DFT results

| formula | space group | system | method | remark | substitution energy E_sub [eV] |
|---|---|---|---|---|---|
| wurtz-stannite MgCu2SiS4 | - | Hf substitutional on Mg, 1 in 4 | r2SCAN+D3(BJ) | - | 2.52 |
| hexagonal ScZrIn | P6_3/mmc, #194 | Sn substitutional on In, 1 in 12 | HSE06 hybrid DFT | doubtful: the cells may differ in a second way, such as a distortion that only some of them made, so their differences needn't come from the stated change | -0.94 |
| tilasite (CaMgAsO4F) | - | P substitutional on As, 1 in 4 | DFT-LDA | doubtful: it includes the strain energy of another functional's geometry | -4.08 |
| trigonal Mg3IrZn8 | P3m1, #156 | Mn substitutional on Mg (next to 4 Mg and 12 Zn), 1 in 9 | r2SCAN meta-GGA | - | -0.06 |